DFT results

Task: estimate the PET-OMAD-S (machine-learned potential) result for Al4BiAsSb2 [R3m].
Answer: energy of formation -0.1 eV per atom